Computed values

## tin(II) oxide, isolated sheet
PBEsol results
length of lattice vector a: 3.279 Å
lattice parameter b: 4.545 Å
mean nearest-neighbour distance: 2.104 Å
vertical distance between the top and bottom atoms: 2.533 Å
Sn–neighbour distance averaged over the 3 closest atoms: 2.117 Å

## GeSiO₄ in C2, No. 5
PBEsol results
length of lattice vector a: 12.45 Å
lattice parameter b: 4.959 Å
c-axis length: 8.864 Å
theoretical density: 2.775 g/cc
mean nearest-neighbour distance: 1.680 Å
lattice angle β of the conventional cell: 133.9 deg

## BiSbSeTe₂ in P1, No. 1
PBE+D3(BJ) results
length of lattice vector a: 4.243 Å
lattice parameter b: 7.330 Å
c-axis length: 10.24 Å

## metacinnabar (mercury(II) sulfide)
r2SCAN results
length of lattice vector a: 5.938 Å
theoretical density: 7.380 g/cc
mean nearest-neighbour distance: 2.571 Å
minimum atomic pair distance r_min: 2.571 Å
experimental value: a = 5.852 Å (β), density 7.73 g/cm³ (cubic, black, 293 K)

## Ni2In3 in P-3m1, Cd substituting for In (11-fold site), 1 in 18
PBEsol results
length of lattice vector a: 4.354 Å
c-axis length: 5.271 Å
avg. dopant–NN distance (11 neighbors): 2.882 Å
ΔV_atom/V_atom: -0.195 %

## YSc₄GaN₆ (yttrium scandium gallium nitride) in P2/m, No. 10, Zr_Sc center (site 1 of 2), doped with 25% zirconium
PBEsol results
length of lattice vector a: 5.544 Å
lattice parameter b: 3.190 Å
c-axis length: 7.886 Å
avg. dopant–NN distance (6 neighbors): 2.231 Å
ΔV_atom/V_atom: 1.063 %

## W₂SeTe₃ in C2/m, No. 12
rev-vdW-DF2 results
length of lattice vector a: 28.42 Å
lattice parameter b: 3.477 Å
c-axis length: 6.014 Å
theoretical density: 9.455 g/cc
mean nearest-neighbour distance: 2.642 Å
lattice angle β of the conventional cell: 101.3 deg

## epsilon-tungsten hemicarbide
PBE results
length of lattice vector a: 5.248 Å
c-axis length: 4.777 Å
experimental value: a = 5.184, c = 4.721 Å (ε-Fe2N type, powder, quenched from 2370-2670 K, neutron diffraction)

## Sn2SeTe in R-3m, I substituting for Te, 12.5% I
PBE results
length of lattice vector a: 4.418 Å
c-axis length: 43.63 Å
avg. dopant–NN distance (6 neighbors): 3.334 Å
ΔV_atom/V_atom: 1.965 %

## PdTeSe in P3m1, No. 156, Br_Te center, 1/9 substitution
PBEsol results
length of lattice vector a: 3.896 Å
c-axis length: 4.876 Å
avg. dopant–NN distance (3 neighbors): 2.630 Å
ΔV_atom/V_atom: -0.056 %

## Al₄SeS₃ in P3m1, No. 156, Cd_Al center (site 1 of 4), 1/16 substitution
PBE+D3(BJ) results
length of lattice vector a: 3.630 Å
c-axis length: 15.63 Å
avg. dopant–NN distance (4 neighbors): 2.538 Å
ΔV_atom/V_atom: 0.098 %

## CaCdF₄ (calcium cadmium fluoride) in R3̄m, No. 166, Al_Ca center, 1/4 substitution
PBE results
length of lattice vector a: 3.919 Å
c-axis length: 19.32 Å
avg. dopant–NN distance (8 neighbors): 2.222 Å
ΔV_atom/V_atom: 2.694 %

## SiMoN₂ in P3m1, No. 156
PBE results
length of lattice vector a: 2.895 Å
c-axis length: 5.825 Å

## In₃AsSb₂ in Cm, No. 8, Te_Sb center, +2.25% (001) epitaxial strain, dopant fraction 1/10
PBEsol results
length of lattice vector a: 7.755 Å
lattice parameter b: 13.84 Å
c-axis length: 4.615 Å
avg. dopant–NN distance (4 neighbors): 2.941 Å
ΔV_atom/V_atom: 0.740 %

## Ba₃ZrTi₂O₉ (barium zirconium titanium oxide) in Amm2, No. 38, P_O center (next to 2 Ti), doped with 11.1% phosphorus
PBE results
length of lattice vector a: 13.09 Å
lattice parameter b: 5.965 Å
c-axis length: 6.038 Å
avg. dopant–NN distance (2 neighbors): 2.573 Å
ΔV_atom/V_atom: 10.93 %

## elemental silicon
PBEsol results
length of lattice vector a: 5.435 Å
experimental value: a = 5.42 Å (298 K)

## CoPtNi₂Si₄ (cobalt platinum nickel silicide) in P2₁/m, No. 11, Zn_Si center (next to 2 Co, 3 Ni, 1 Pt and 2 Si), doped with 12.5% zinc
PBEsol results
length of lattice vector a: 7.934 Å
lattice parameter b: 3.218 Å
c-axis length: 7.953 Å
avg. dopant–NN distance (8 neighbors): 2.530 Å
ΔV_atom/V_atom: 0.524 %

## In₃AlP₄ (indium aluminum phosphide) in P4̄2m, No. 111, Pb_Al center, -2.4% (001) epitaxial strain, dopant fraction 1/4
PBEsol results
length of lattice vector a: 5.655 Å
c-axis length: 6.012 Å
avg. dopant–NN distance (4 neighbors): 2.674 Å
ΔV_atom/V_atom: 1.979 %

## rock-salt ZrN in Fm-3m, C substituting for N, 25% C
PBE results
length of lattice vector a: 4.613 Å
avg. dopant–NN distance (6 neighbors): 2.307 Å
ΔV_atom/V_atom: 1.915 %

## Mn-Fe-Ni compound Mn₂Fe₃Ni₇ in Fmmm, No. 69, Ag_Ni center (next to 4 Fe, 4 Mn and 4 Ni), doped with 4.76% silver
r2SCAN results
length of lattice vector a: 5.232 Å
lattice parameter b: 6.835 Å
c-axis length: 15.71 Å
avg. dopant–NN distance (12 neighbors): 2.631 Å
ΔV_atom/V_atom: 1.806 %

## TaSiC₂ in P3m1, No. 156, As_C center (next to 3 Si and 1 Ta), 1/18 substitution
PBE results
length of lattice vector a: 3.247 Å
c-axis length: 5.608 Å
avg. dopant–NN distance (4 neighbors): 2.398 Å
ΔV_atom/V_atom: 2.750 %

## LiInAsCl in R3m, No. 160
PBEsol results
length of lattice vector a: 4.219 Å
c-axis length: 20.11 Å
theoretical density: 3.730 g/cc
mean nearest-neighbour distance: 2.538 Å
minimum atomic pair distance r_min: 2.511 Å

## SnSi₇C₈ in Pm, No. 6, N_C center (site 2 of 8), doped with 6.25% nitrogen
r2SCAN results
length of lattice vector a: 5.444 Å
lattice parameter b: 3.133 Å
c-axis length: 10.24 Å
avg. dopant–NN distance (4 neighbors): 1.920 Å
ΔV_atom/V_atom: -0.602 %

## Pt5S7Se3 in P3m1, Fe substituting for Pt (site 1 of 5), 20% Fe
rev-vdW-DF2 results
length of lattice vector a: 3.593 Å
c-axis length: 24.78 Å
avg. dopant–NN distance (6 neighbors): 2.378 Å
ΔV_atom/V_atom: -2.081 %

## trigonal elemental selenium in P3₁21, No. 152
r2SCAN+D3(BJ) results
length of lattice vector a: 4.323 Å
c-axis length: 5.024 Å
theoretical density: 4.839 g/cc
mean nearest-neighbour distance: 2.383 Å
Se–neighbour distance averaged over the 2 closest atoms: 2.383 Å
experimental value: a = 4.364 Å (300 K), density 4.81 g/cm³ (gray (metallic), hexagonal, 293 K)

## Cd₄Se₂STe in Pmm2, No. 25
r2SCAN results
length of lattice vector a: 4.372 Å
lattice parameter b: 8.761 Å
c-axis length: 6.145 Å

## WSeTe, isolated sheet
PBEsol results
length of lattice vector a: 3.381 Å
mean nearest-neighbour distance: 2.592 Å
vertical distance between the top and bottom atoms: 3.487 Å
W–neighbour distance averaged over the 6 closest atoms: 2.619 Å

## Fe₂AsCl in P4mm, No. 99, S_Cl center, doped with 12.5% sulfur
rev-vdW-DF2 results
length of lattice vector a: 3.445 Å
c-axis length: 5.924 Å
avg. dopant–NN distance (4 neighbors): 2.237 Å
ΔV_atom/V_atom: -0.962 %

## GeSi₃ in P3m1, No. 156, Sb_Si center (site 8 of 9), 1/27 substitution
PBEsol results
length of lattice vector a: 3.885 Å
c-axis length: 19.23 Å
avg. dopant–NN distance (4 neighbors): 2.611 Å
ΔV_atom/V_atom: 1.623 %

## PtPdGeSi in P2₁/m, No. 11
PBEsol results
length of lattice vector a: 5.624 Å
lattice parameter b: 3.596 Å
c-axis length: 6.093 Å
theoretical density: 10.84 g/cc
mean nearest-neighbour distance: 2.447 Å
lattice angle β of the conventional cell: 90.00 deg

## In₂Ga₅P₅As₂ in R3m, No. 160, Se_As center (site 2 of 2), doped with 16.7% selenium
PBE results
length of lattice vector a: 4.052 Å
c-axis length: 69.45 Å
avg. dopant–NN distance (4 neighbors): 2.591 Å
ΔV_atom/V_atom: 1.075 %

## NaLi₂F₃ (sodium lithium fluoride) in P2₁/m, No. 11
PBEsol results
length of lattice vector a: 5.353 Å
lattice parameter b: 2.958 Å
c-axis length: 7.316 Å